Simulation summary

crystal & symmetry & case & theory & mean outward shift of the defect site's first shell of neighbours [Å] & largest shift of a host atom [Å] \\
\hline
CuNiScMg & F-43m, #216 & neutral Mg on the Cu site, calculated in a cell of 32 atoms & r²SCAN & 0.096 & 0.113 \\
TiSi3O8 & Pmmm, #47 & neutral O vacancy (site 2 of 4), calculated in a cell of 36 atoms & r²SCAN & -0.029 & 0.126 \\